Computed values

| compound | space group | theory | remark | ε_s |
|---|---|---|---|---|
| Mg3ZnC4N8 | R-3m | PBEsol | - | 10.9 |
| ordered Sn0.75Si0.25O2 | Immm | PBEsol | - | 14.7 |
| Lu2O2Se | P63/mmc | PBEsol | - | 13.5 |
| Cd2Si2P3As | C2 | PBEsol | doubtful | 14.0 |
| K2NaGaH6 | Fm-3m | SG4 | - | 9.7 |
| Li3Al2GaO6 | C2/m | PBEsol | - | 12.8 |
| Cs3RbPd2Se4 | Cm | PBEsol | - | 10.4 |
| CaZrAs2O8 | C2/m | PBEsol | - | 15.8 |
| LiCd2GaS4 | I-42m | PBEsol | - | 8.8 |
| ordered ZnTe0.5Se0.5 | Pmc21 | PBEsol | doubtful | 10.8 |
| ellisite (Tl3AsS3) | R3m | PBEsol | doubtful | 25.4 |
| CuIrS2 | P21/m | PBEsol | doubtful | 14.3 |